Q: What does GGA-PBEsol give for Sc₂AgSiN₄ (No. 187)?
A: The crystallographic density Dx is 4.785 g/cc, the avg. NN distance rNN is 1.961 Å, the lattice constant a is 3.536 Å, the c is 9.036 Å and the Si-site bond length averaged over the 5 nearest neighbours is 1.943 Å.

Q: What does rigid-ion Morse (force field) give for SrCaZr₂O₆ (No. 44)?
A: The bulk modulus B is 174 GPa.